Calculated properties

polar o-phase (Pca21) Hf₀.₅Zr₀.₅O₂ (101) film with 6 layers of metal ions and vacuum on both sides, [001] polar axis, Hf and Zr on alternating atomic planes, coverage per 37 Å² of 1 OH⁻ (positive face) and 1 H⁺ (negative face); LDA on r2SCAN+rVV10 geometries (remark: not checked against measurements); surface energy (mean of both faces, relative to the crystal and free H2O at 0 K) 1.36 J/m2; energy relative to the bulk monoclinic (P21/c) phase and free H2O at 0 K 563.1 meV per cation; energy of the crystal that it was cut from relative to the bulk monoclinic (P21/c) phase 43.3 meV per cation; energy change from the bare film (per pair of charges put on the faces, taking up H2O, negative if favorable) -3.406 eV